DFT results

HSE06 on r²SCAN geometries gives an O atom (bonded to 1 In, 2 Ga and 1 Zn at 1.90 to 2.17 Å) (the higher in coupling of 2 such) in low-density non-crystalline InGaZnO4 (mass density 5.53 g/cm³) (defect-free, quenched sample 5) (remark: such values missed their lab check; a learned potential made the glass) an oxygen-17 quadrupolar coupling C_Q of 2.49 MHz. DFT (r2SCAN) gives an O atom (bonded to 3 In; 2.56 Å from the defect) at interstitial H (charge -1; as a hydroxyl; nearest metals In at 2.4 Å, In at 2.5 Å, In at 2.8 Å, In at 2.9 Å and In at 2.9 Å) in In-Ga-Zn oxide (amorphous, 4:1:1 metal atomic ratio) (remark: such values missed their lab check; a learned potential made the glass; it may ionize in a larger cell; metals trap two of the electrons, and in HSE06 such forms are almost never as stable as charge +1; includes a lasting rearrangement of the glass) an oxygen-17 quadrupolar coupling C_Q of 4.46 MHz and an electric field gradient asymmetry parameter of 0.66. DFT (r2SCAN) predicts that an O atom (neighbours Ga at 2.01 Å (which has 5 O), In at 2.19 Å (5 O), In at 2.21 Å (6 O), Ga at 2.31 Å (4 O); 2.3 Å from the defect) at an O vacancy holding one H (charge +1; as H on metal; the missing O was bonded to 3 In and 1 Ga; nearest metals Ga at 1.8 Å, In at 2.3 Å, In at 2.4 Å, Ga at 3.2 Å and In at 3.3 Å) in a-InGaO (In:Ga = 1:1) (remark: such values missed their lab check; a learned potential made the glass) has an oxygen-17 quadrupolar coupling C_Q of 3.32 MHz and an electric field gradient asymmetry parameter of 0.80. r²SCAN with semicore states predicts that an O atom (bonded to 2 In and 1 Ga at 1.85 to 2.12 Å) in In-Ga-Zn oxide (amorphous, 2:2:1 metal atomic ratio) (defect-free, quenched sample 6) (remark: such values missed their lab check; a learned potential made the glass) has an oxygen-17 quadrupolar coupling C_Q of 4.43 MHz. DFT (r2SCAN) predicts that an O atom (bonded to 1 In and 3 Zn; 3.17 Å from the defect) at interstitial H (charge -1; as H on metal; nearest metals Zn at 1.7 Å, Zn at 1.7 Å, In at 2.7 Å, In at 3.0 Å and Zn at 3.0 Å) in amorphous In-Zn oxide (In:Zn = 1:5) (remark: such values missed their lab check; a learned potential made the glass; usually not the lowest form at this charge) has an oxygen-17 quadrupolar coupling C_Q of -0.50 MHz and an electric field gradient asymmetry parameter of 0.68. LAK on r²SCAN geometries predicts that an O atom (bonded to 3 In and 1 Ga; 3.94 Å from the defect) at an O vacancy (charge +2; the missing O was bonded to 3 In and 1 Zn; nearest metals Zn at 1.9 Å, In at 1.9 Å, In at 2.6 Å, In at 2.9 Å and In at 3.0 Å) in In-Ga-Zn oxide (amorphous, 3:1:2 metal atomic ratio) (remark: such values missed their lab check; a learned potential made the glass; the sign means little, as η is near 1) has an oxygen-17 quadrupolar coupling C_Q of 2.24 MHz. r²SCAN with semicore states gives an O atom (bonded to 2 Ga and 1 Zn at 1.82 to 2.01 Å) in In-Ga-Zn oxide (amorphous, 1:3:6 metal atomic ratio) (defect-free, quenched sample 3) (remark: such values missed their lab check; a learned potential made the glass) an oxygen-17 quadrupolar coupling C_Q of 4.78 MHz. HSE06 on r²SCAN geometries predicts that an O atom (bonded to 3 In at 2.06 to 2.13 Å) in In2O3 in the amorphous phase (defect-free, quenched sample 1) (remark: such values missed their lab check; a learned potential made the glass) has an oxygen-17 quadrupolar coupling C_Q of 4.72 MHz. HSE06 on r²SCAN geometries gives an O atom (bonded to 3 In; 2.84 Å from the defect) at an O vacancy holding one H (charge +1; as H on metal; the missing O was bonded to 3 In and 1 Zn; nearest metals Zn at 1.9 Å, In at 2.2 Å, In at 2.4 Å, In at 2.6 Å and In at 3.5 Å) in In-Ga-Zn oxide (amorphous, 2:1:1 metal atomic ratio) (remark: such values missed their lab check; a learned potential made the glass) an oxygen-17 quadrupolar coupling C_Q of 6.60 MHz. LAK on r²SCAN geometries predicts that an O atom (bonded to 2 In and 2 Zn at 1.96 to 2.15 Å) in In-Ga-Zn oxide (amorphous, 1:1:2 metal atomic ratio) (defect-free, quenched sample 6) (remark: such values missed their lab check; a learned potential made the glass) has an oxygen-17 quadrupolar coupling C_Q of -1.35 MHz.